Simulation summary

r²SCAN predicts that Ag8In3 (C2/m) has a density of states within about 0.4 eV of the Fermi energy of 0.266 states/eV per atom. EV93 predicts that CaCuP (Amm2) has a density of states within about 0.4 eV of the Fermi energy of 0.246 states/eV per atom. r²SCAN+D3(BJ)-ATM predicts that La6P2SbAs3 (Cm) (same cell size and shape as Y6P2SbAs3) has a density of states within about 0.4 eV of the Fermi energy of 0.185 states/eV per atom. GGA-PBEsol gives ZrCo2SiGe (I4mm) a density of states within about 0.4 eV of the Fermi energy of 0.624 states/eV per atom. r²SCAN predicts that Pd3NiAu2 (P4/mmm) (spins antiparallel between neighbouring (001) planes) has a density of states within about 0.4 eV of the Fermi energy of 0.690 states/eV per atom and a largest atomic spin magnetic moment of 1.106 Bohr magnetons. GGA-PBEsol gives Sc5TiRu8In2 (P2/m) a density of states within about 0.4 eV of the Fermi energy of 0.826 states/eV per atom, a Hill-averaged shear modulus GH of 73.16 GPa, a VRH-averaged elastic modulus E of 192.3 GPa, a polycrystalline Poisson's ratio ν (Hill average) of 0.314, a longitudinal sound speed in the polycrystalline material of 5.583 km s⁻¹ and a polycrystalline transverse sound velocity of 2.906 km s⁻¹. BEEF-vdW predicts that Ti3Ru5Al4 (Pmm2) has a density of states within about 0.4 eV of the Fermi energy of 0.498 states/eV per atom. GGA-PBEsol gives Sc7Pd2Te2 (Imm2) a density of states within about 0.4 eV of the Fermi energy of 0.988 states/eV per atom. vdW-DF3-opt2 gives TiAu6Al6 (Immm) a density of states within about 0.4 eV of the Fermi energy of 0.397 states/eV per atom. rev-vdW-DF2 predicts that Hf4PtSe5Te5 (P3m1) has a density of states within about 0.4 eV of the Fermi energy of 0.254 states/eV per atom. r²SCAN gives orthorhombic Cr2B (under uniaxial strain of +1.5% in the [100] direction) (remark: doubtful: the average over energy may be far from the value at the Fermi level itself, and can even change the other way) a density of states within about 0.4 eV of the Fermi energy of 0.759 states/eV per atom. HSE gives SrScS2 (R-3m) a density of states within about 0.4 eV of the Fermi energy of 0.352 states/eV per atom. LDA gives Ir2NbVO8 (Pmmm) a density of states within about 0.4 eV of the Fermi energy of 0.432 states/eV per atom, an electron spin polarization in an energy window around EF of 23.47 % and a largest atomic spin magnetic moment of 0.714 Bohr magnetons. LDA gives PtSSe (P3m1) a density of states within about 0.4 eV of the Fermi energy of 0.213 states/eV per atom. MS2 gives TaGe (Cmmm) a density of states within about 0.4 eV of the Fermi energy of 0.805 states/eV per atom. LAK predicts that Co3Pt5 (Cmmm) (spin-polarized, FM) has a density of states within about 0.4 eV of the Fermi energy of 0.612 states/eV per atom, an electron spin polarization in an energy window around EF of -42.58 % and a largest atomic spin magnetic moment of 2.334 Bohr magnetons. GGA-PBEsol gives Ni2Cu4Al9 (P-3m1) (at 5 GPa) a density of states within about 0.4 eV of the Fermi energy of 0.228 states/eV per atom. HSE gives Ba3Cu6SiGe2 (C2/m) a density of states within about 0.4 eV of the Fermi energy of 0.305 states/eV per atom. GGA-PBEsol predicts that Hf2TiIrO8 (C2/m) (-1.5% biaxial strain in the (001) plane) has a density of states within about 0.4 eV of the Fermi energy of 0.384 states/eV per atom, an electron spin polarization in an energy window around EF of -30.44 %, a largest atomic spin magnetic moment of 0.569 Bohr magnetons, an E(ε) − E(0) of 4.634 meV atom⁻¹ and a half-trace of the in-plane stress tensor (compression negative) of -4.057 GPa. MS-B86bl predicts that Co3PdTe8 (C2/m) has a density of states within about 0.4 eV of the Fermi energy of 0.421 states/eV per atom. GAM predicts that Zr2MnIr2ZnAl2 (Fmm2) has a density of states within about 0.4 eV of the Fermi energy of 0.621 states/eV per atom. LDA gives HfPtCuIn (P4222) a density of states within about 0.4 eV of the Fermi energy of 0.503 states/eV per atom. r²SCAN predicts that MgLaYAl (F-43m) has a density of states within about 0.4 eV of the Fermi energy of 0.645 states/eV per atom. rMS-RPBEl gives Pd3Au2Al (Cmmm) (biaxially strained by -3% in the (001) plane) a density of states within about 0.4 eV of the Fermi energy of 0.344 states/eV per atom.